r²SCAN predicts that Ba2Mg4Sn3Ge [P-4m2] has a cell parameter a of 4.850 angstrom and a lattice parameter c of 12.04 angstrom.